K2AgCu2Cl6 (C2/m, monoclinic) | r2SCAN+U+rVV10 | formation energy from the elements -1.2 eV/atom
Fe5ZnAl2 (I4/mmm) | DFT (r2SCAN) | formation energy from the elements -0.1 eV/atom
Sr2ZrTe4 (Pbam) | r2SCAN+rVV10 | formation energy from the elements -1.5 eV/atom
PbZr4S8 (R-3m, rhombohedral) | r2SCAN+rVV10 | formation energy from the elements -1.6 eV/atom
Ti5Al2Sb (I4/mcm, tetragonal) | DFT (r2SCAN) | formation energy from the elements -0.4 eV/atom
Tl2Ag2TeS4 (C2/m) | DFT (r2SCAN) | formation energy from the elements -0.2 eV/atom
CsAg2TiCl8 (P-1, triclinic) | r2SCAN+rVV10 | formation energy from the elements -1.4 eV/atom
Fe2CoAl8 (C2/m, monoclinic) | DFT (r2SCAN) | formation energy from the elements -0.2 eV/atom
V5Mn (Imma, orthorhombic) | DFT (r2SCAN) | formation energy from the elements -0.1 eV/atom
Sc3NTe3 (P21/c, monoclinic) | DFT (r2SCAN) | formation energy from the elements -1.6 eV/atom
LiFeAlH6 (P63, hexagonal) | DFT (r2SCAN) | formation energy from the elements -0.2 eV/atom
HfPd8Sb2 (Immm, orthorhombic) | DFT (r2SCAN) | formation energy from the elements -0.6 eV/atom
Ba2ZnSbSe5 (Cmc21, orthorhombic) | r2SCAN+rVV10 | formation energy from the elements -1.3 eV/atom
Ca3Pd2Si4 (C2/m, monoclinic) | DFT (r2SCAN) | formation energy from the elements -0.7 eV/atom
CsCdVCl6 (C2, monoclinic) | r2SCAN+U+rVV10 | formation energy from the elements -1.6 eV/atom
CaPd2Al2 (I4/mmm, tetragonal) | DFT (r2SCAN) | formation energy from the elements -0.8 eV/atom
CeCoAl (C2/m, monoclinic) | DFT (r2SCAN) | formation energy from the elements -0.5 eV/atom
Bi2ScGaO6 (P21/c, monoclinic) | DFT (r2SCAN) | formation energy from the elements -2.1 eV/atom
Ni3PtO6 (R3, rhombohedral) | r2SCAN+U | formation energy from the elements -0.9 eV/atom
BaMg2PdZn (P4/mmm, tetragonal) | DFT (r2SCAN) | formation energy from the elements -0.3 eV/atom
Na3MnNp2Se6 (C2/m, monoclinic) | r2SCAN+rVV10 | formation energy from the elements -1.5 eV/atom
KPdNp2S4 (Cmcm, orthorhombic) | DFT (r2SCAN) | formation energy from the elements -1.7 eV/atom
TaRh2Pt3 (Fddd, orthorhombic) | DFT (r2SCAN) | formation energy from the elements -0.5 eV/atom
Y3NiAg (C2/m, monoclinic) | DFT (r2SCAN) | formation energy from the elements -0.2 eV/atom
Y2Mn5B4 (Fmmm, orthorhombic) | DFT (r2SCAN) | formation energy from the elements -0.3 eV/atom
TlIO2F2 (Pca21) | DFT (r2SCAN) | formation energy from the elements -1.2 eV/atom
K2PbHfTe4 (P2/m, monoclinic) | r2SCAN+rVV10 | formation energy from the elements -1.0 eV/atom
C12H19BiN2O4S (Pc, monoclinic) | r2SCAN+rVV10 | formation energy from the elements -0.3 eV/atom
Ta2V3Co (R-3m, rhombohedral) | DFT (r2SCAN) | formation energy from the elements -0.2 eV/atom
La2TiRh4As3 (P-4m2, tetragonal) | DFT (r2SCAN) | formation energy from the elements -1.1 eV/atom
Sc3Au2Zn4 (C2/m, monoclinic) | DFT (r2SCAN) | formation energy from the elements -0.6 eV/atom
C7H6N4S3 (P21, monoclinic) | r2SCAN+rVV10 | formation energy from the elements 0.1 eV/atom